According to HSE06, SbPO$_4$ (P4/nmm) has a computed band gap of 4.83 eV.

According to r²SCAN, Ni$_3$Hf (P6$_3$/mmc) has an excess of the states just below the Fermi level over those just above of -55 % and a density of states on the side that has fewer of 0.11 per eV per atom.

According to r2SCAN+rVV10, Sn$_2$InSb(116) (I$\bar{4}$2d) has a surface energy of 0.58 J/m².

At the r2SCAN+rVV10 level, ScZn$_2$LiS$_4$(11$\bar{2}$0) (P3m1) shows a surface energy of 0.88 J/m².

At the r2SCAN+U level, TcMo$_2$O$_8$ (C2/m) shows a volume of 14.4 Å³ per atom.

According to r²SCAN, BC$_3$N (R$\bar{3}$m) has a volume of 9.2 Å³ per atom.

At the r2SCAN+U+rVV10 level, Fe$_7$Te$_2$I$_{10}$ (C2/m) shows a bulk modulus of 18 GPa.

According to r2SCAN+U, FeRbO$_2$ (P2$_1$2$_1$2$_1$) has a net moment of 0.00 μB per atom.

At the DD-r2SCANH level, ScF$_3$ (P222$_1$) shows a computed band gap of 11.16 eV.

At the r²SCAN level, MgTa2N4 (Cm) shows a density of 8.95 g/cm³, an energy above competing phases of 99 meV/atom and a cohesive energy of 6.45 eV/atom.

According to r²SCAN, ordered LaIn$_{0.5}$Al$_{0.5}$ (Fm$\bar{3}$m) has a volume of 29.4 Å³ per atom.

According to r²SCAN, SnFe$_4$Lu$_2$GeSi$_2$ (Amm2) has a net moment of 1.01 μB per atom.